{"compound": "SrNiO3", "space_group": "P63mc", "method": "HSE", "formation energy per atom [eV atom⁻¹]": -1.7}
{"compound": "intermetallic Ag₃Pd₃Sn₂", "space_group": "R3m", "method": "GGA-PBEsol", "formation energy per atom [eV atom⁻¹]": -0.3}
{"compound": "intermetallic Fe₃Ir₂PdNi₆", "space_group": "Pmm2", "system": "ε_biax = +2.4% in the (001) plane, all other strains zero", "method": "HSE", "magnetic moment per atom [μB/atom]": 1.4}
{"compound": "Mn₁₆SnGe (manganese tin germanide)", "space_group": "C2/m", "system": "+3.6% uniaxial deformation along [010]", "method": "PET-OMat-S (machine-learned potential)", "E(ε) − E(0) [meV per atom]": 7.923, "σ_uniaxial (tensile > 0) [GPa]": 5.731}
{"compound": "YHfPt6", "space_group": "P4/mmm", "method": "GGA-PBEsol", "cell volume per atom [Å3/atom]": 16}
{"compound": "In4GeSb2Te", "space_group": "I-42m", "method": "SG4", "computed bandgap [eV]": 0.0}
{"compound": "CdHgS2", "space_group": "P21", "method": "Stillinger-Weber (force field)", "relative energy E_rel (reference: Pna21 ordering) [meV per atom]": 0.013}
{"compound": "AlIn₃Ga₄N₆Sb₂", "space_group": "Pm", "method": "r²SCAN", "⟨dNN⟩ (N site, 4-fold coordination) [Å]": 2.066}
{"compound": "rock-salt HgS", "space_group": "Fm-3m", "method": "GGA-PBEsol", "formation energy per atom [eV atom⁻¹]": -0.1, "measured": "HgS (cinnabar (red), P3121): formation enthalpy -13.9 kcal/mol, or -0.3014 eV/atom"}
{"compound": "ZrMoCrN₃ (zirconium molybdenum chromium nitride)", "space_group": "Imm2", "method": "r²SCAN", "electronic DOS in a window of about ±0.2 eV centered on the Fermi energy [states/eV per atom]": 0.573}
{"compound": "Rb5AgO2Te", "space_group": "P4/mmm", "method": "HSE", "cell volume per atom [Å3/atom]": 35}
{"compound": "HfTiZr₂Se₂Te₆", "space_group": "P1", "method": "PET-OMat-S (machine-learned potential)", "remark": "doubtful: it includes the strain energy of another functional's geometry", "formation energy per atom [eV atom⁻¹]": -0.9}